Simulation summary

| Formula | Symmetry | Case | Functional | Energy of substitution [eV] |
|---|---|---|---|---|
| Sc2Se | P-3m1, no. 164 | P substituting for Se (P_Se), 1 in every 9 substituted | PBEsol | 0.36 |